According to r2SCAN+rVV10, AuCs2LiS2 (Cccm, #66) has a computed band-gap energy of 2.2 eV.